Simulation summary

Within r2SCAN+rVV10, V2WO6 (P42/mnm) is found to have a magnetization M of 0.00 Bohr magnetons per atom.

Zn2TeSe (P-4m2) was studied in DFT (r2SCAN), where its magnetization M equals 0.00 Bohr magnetons per atom.

ZnBe₄Ni (F-43m, No. 216) was studied in DFT (r2SCAN), where its magnetization M equals 0.00 Bohr magnetons per atom.

Ca₂H₃I (P-3m1, No. 164) was studied in r2SCAN+rVV10, where its magnetization M equals 0.00 Bohr magnetons per atom.

Within hybrid DFT (HSE06), ZrHf₂N₄ (Pnma, No. 62) is found to have a magnetization M of 0.00 Bohr magnetons per atom.

CsS₃Br₂ (P-1, No. 2) was studied in r2SCAN+rVV10, where its magnetization M equals 0.00 Bohr magnetons per atom.

Within DFT (r2SCAN), Ti2ZnGa3 (Cmmm) is found to have a magnetization M of 0.00 Bohr magnetons per atom.

Within DFT (r2SCAN), Sc₃AuO₆ (P-1, No. 2) is found to have a magnetization M of 0.00 Bohr magnetons per atom.

Ba(SH)2 (P-3m1) was studied in r2SCAN+rVV10, where its magnetization M equals 0.00 Bohr magnetons per atom.

TiFeO₃ (P-1, No. 2) was studied in r2SCAN+U, where its magnetization M equals 0.00 Bohr magnetons per atom.

TiLi₄S₄ (I-42m, No. 121) was studied in DFT (r2SCAN), where its magnetization M equals 0.00 Bohr magnetons per atom.

Within DFT (r2SCAN), CeN (Fm-3m) (remark: the magnetic order is undecided) is found to have a magnetization M of 0.34 Bohr magnetons per atom.